First-principles data

| crystal | symmetry | theory | electronic permittivity by r2SCAN |
|---|---|---|---|
| CuKTe | P63/mmc | DFT (r2SCAN) | 6.53 |
| TlBrO3 | R3m | DFT (r2SCAN) | 3.64 |
| LiCsCl2 | P4/nmm | DFT (r2SCAN) | 2.54 |
| InSiHS | Pmn21 | DFT (r2SCAN) | 5.65 |
| Ti4La4SrO15 | P-3c1 | DFT (r2SCAN) | 5.52 |
| Ti2ZnCaO6 | R3 | DFT (r2SCAN) | 5.32 |
| Mg3P2 | P-3m1 | DFT (r2SCAN) | 7.83 |
| GaAuS3 | Pmma | DFT (r2SCAN) | 10.27 |
| GaCuBr4 | P-42c | DFT (r2SCAN) | 3.89 |
| K2NiF4-type PbBa2O4 | - | DFT (r2SCAN) | 4.58 |
| Ca2SbI | R-3m | DFT (r2SCAN) | 6.11 |
| RbHSe | R3m | DFT (r2SCAN) | 2.94 |
| MoHg2O2F4 | P1 | DFT (r2SCAN) | 3.97 |
| Li2SeI6 | C2/m | DFT (r2SCAN) | 7.30 |
| Pt3Rb2Se4 | Fmmm | DFT (r2SCAN) | 6.81 |
| Ba(SCN)2 | C2/c | DFT (r2SCAN) | 3.14 |